In-Ga-O in the amorphous phase (In:Ga at. ratio 1:2), O atom (neighbours Ga at 1.80 Å (which has 4 O), Ga at 1.97 Å (5 O), In at 2.16 Å (6 O), In at 2.30 Å (5 O); 2.64 Å from the defect) at interstitial H (charge -1; as H on metal; nearest metals In at 1.9 Å, In at 1.9 Å, Ga at 2.7 Å, Ga at 2.8 Å and Ga at 3.3 Å) by HSE06 on r²SCAN geometries (remark: such values missed their lab check; a learned potential made the glass; usually not the lowest form at this charge; the sign means little, as η is near 1) → quadrupole coupling C_Q of ¹⁷O 2.89 MHz, field-gradient asymmetry η 0.88
amorphous InGaZnO4 (a-InGaZnO4), O atom (bonded to 1 In, 1 Ga and 2 Zn; 3.86 Å from the defect) at interstitial H (charge +1; as a hydroxyl; nearest metals Zn at 2.2 Å, In at 2.6 Å, Ga at 2.7 Å, In at 2.8 Å and Ga at 2.9 Å) by HSE06 on r²SCAN geometries (remark: such values missed their lab check; a learned potential made the glass) → quadrupole coupling C_Q of ¹⁷O -2.23 MHz
amorphous InGaZnO_x (In/Ga/Zn molar ratio 3/1/1), O atom (bonded to 4 Zn; 2.81 Å from the defect) at an O vacancy holding two H (charge 0; as two H on metals; the missing O was bonded to 1 In and 3 Zn; nearest metals Zn at 1.9 Å, Zn at 2.1 Å, In at 2.1 Å, Zn at 2.8 Å and Zn at 3.3 Å) by r2SCAN (remark: such values missed their lab check; a learned potential made the glass) → quadrupole coupling C_Q of ¹⁷O 0.61 MHz, field-gradient asymmetry η 0.20
amorphous InGaZnO_x (In/Ga/Zn molar ratio 5/1/6), O atom (bonded to 2 In and 1 Zn at 1.92 to 2.10 Å), undefected host, quenched structure no. 2 by r2SCAN (remark: such values missed their lab check; a learned potential made the glass; the sign means little, as η is near 1) → quadrupole coupling C_Q of ¹⁷O 4.10 MHz, field-gradient asymmetry η 0.97